Calculated properties

compound; case; method; remark; segregation energy relative to a substitutional site in bulk Al (negative = favorable segregation) [eV]
Si at the Σ5 (310)[001] symmetric tilt grain boundary in fcc Al; substituting for Al 2.4 Å from the boundary plane, one solute atom per 1.01 nm²; r2SCAN meta-GGA; this method missed its lab check; -0.11